DFT results

Formula	Symmetry	Case	Method	Remark	Result
Ta2MoSi2	P4/mbm	(100) surface, 13.1 Å film	r2SCAN+SOC	-	calculated E_g 0.0 eV
Mo2S5TeW	Cm, no. 8	two-dimensional structure, 2 layers	MGGAC	doubtful	EA 4.0 eV
vanadium tetraphosphide	C2/m, no. 12	(001) surface, 4.9 Å film	r2SCAN	-	work function φ 5.5 eV
Fe5Ga7Zr	C2, no. 5	neutral gallium vacancy (V_Ga) (next to 6 Fe, 7 Ga and 1 Zr), 26-atom cell	rMS-RPBEl	-	near-Fermi-level density of states (DOS, window half-width ≈ 0.4 eV) 0.510 states/eV per atom; spin polarisation near the Fermi level -19.33 %; total spin magnetic moment of the cell 18.76 μB; maximum site-projected spin moment 2.423 μB